DFT results

| formula | space group | system | functional | remark | out-of-plane strain ε$_⊥$ for the (110) orientation [%] |
|---|---|---|---|---|---|
| Ruddlesden-Popper strontium orthotitanate | I4/mmm | (110) biaxial strain, ε = -2% | DFT-PBE | - | 1.363 |
| Nb2MoRu9 | P4/mmm | -1.5% biaxial strain in the (110) plane | DFT-r2SCAN | - | 1.028 |
| tetragonal AuAl$_2$ | I4/mcm | (110) biaxial strain, ε = +2.25% | DFT-PBEsol | - | -3.061 |
| tetragonal MnPt | P4/mmm | (110) biaxial strain, ε = +0.5% | DFT-PBEsol | not the ground state | -0.545 |
| tetragonal ordered ZnS$_{0.5}$Se$_{0.5}$ | P-4m2 | (110) biaxial strain, ε = +0.8% | DFT-PBE | - | -0.924 |
| tetragonal Sn$_4$Ag$_4$LaGd | P4mm | (110) biaxial strain, ε = +2% | DFT-PBEsol | - | -1.696 |
| tetragonal RuCoGeSi | P4mm | (110) biaxial strain, ε = -3% | DFT-PBEsol | - | 2.047 |
| tetragonal MgKSb | P4/nmm | (110) biaxial strain, ε = -3% | DFT (LDA) | - | 1.829 |
| tetragonal AuMgNa$_4$ | I422 | (110) biaxial strain, ε = -1.5% | DFT-PBEsol | - | 1.023 |
| tetragonal Ba$_6$SiGeO$_{10}$ | I-42m | (110) biaxial strain, ε = -1% | DFT-r2SCAN | - | 0.939 |
| tetragonal MoW$_3$GeSi$_7$ | I4mm | (110) biaxial strain, ε = +3% | DFT-PBE | - | -1.466 |
| tetragonal In$_2$Sc$_5$N$_7$ | I4/mmm | (110) biaxial strain, ε = -1% | DFT-PBE | - | 0.704 |
| tetragonal RhLaGe$_3$ | I4mm | (110) biaxial strain, ε = -1.5% | DFT-r2SCAN | - | 1.337 |
| Zr3HfO8 | P-4m2 | +1.5% biaxial strain in the (110) plane | DFT-PBEsol | - | -0.638 |
| stannite copper manganese tin sulfide | - | (110) biaxial strain, ε = +2% | DFT-PBEsol | - | -1.754 |
| Ba2ZrPbO6 | P4/mmm | +0.5% biaxial strain in the (110) plane | DFT-PBE | - | -0.300 |
| RhPt | P4/mmm | -0.8% biaxial strain in the (110) plane | DFT-PBEsol | - | 0.888 |
| tetragonal NiTiSi$_2$ | P4/mmm | (110) biaxial strain, ε = -1.5% | DFT-PBEsol | - | 1.220 |
| tetragonal Ni$_6$PtFe | P4/mmm | (110) biaxial strain, ε = -1% | DFT-PBEsol | - | 0.770 |
| tetragonal RuHfSr$_2$O$_6$ | P4/mmm | (110) biaxial strain, ε = -3% | DFT-PBE | - | 1.674 |
| tetragonal NbAlPb$_2$O$_6$ | P4/mmm | (110) biaxial strain, ε = +2.4% | DFT-PBEsol | - | -1.645 |
| tetragonal dinickel boride (Ni$_2$B) | I4/mcm | (110) biaxial strain, ε = +1% | DFT-PBE | - | -0.752 |
| ZrSiS | P4/nmm | +1.6% biaxial strain in the (110) plane | DFT-PBEsol | - | -0.561 |
| tetragonal Hf$_2$PbBaO$_6$ | P4/mmm | (110) biaxial strain, ε = +2.25% | DFT-PBEsol | - | -1.604 |
| tetragonal barium indium tantalate (Ba$_2$InTaO$_6$) | P4/mmm | (110) biaxial strain, ε = -0.5% | DFT-PBEsol | - | 0.344 |
| tetragonal Sn$_2$LaNaO$_6$ | I-42m | (110) biaxial strain, ε = +1% | DFT-PBEsol | - | -0.694 |
| tetragonal Ga$_8$CoY$_2$ | P4/mmm | (110) biaxial strain, ε = +0.8% | DFT (LDA) | - | -0.478 |
| tetragonal bismuth oxyselenide (Bi$_2$O$_2$Se) | I4/mmm | (110) biaxial strain, ε = +1.6% | DFT-PBEsol | - | -0.892 |
| L10 PtFe | P4/mmm | -4.5% biaxial strain in the (110) plane | DFT-PBEsol | not the ground state | 5.181 |
| tetragonal pentatantalum trisilicide | - | (110) biaxial strain, ε = +0.5% | DFT-r2SCAN | - | -0.345 |
| tetragonal ordered Mg$_{0.5}$Zn$_{0.5}$Te | P-4m2 | (110) biaxial strain, ε = +0.8% | DFT-PBE | - | -0.964 |
| Ba2NbSnO6 | P4/mmm | +1.6% biaxial strain in the (110) plane | DFT-PBE | - | -0.961 |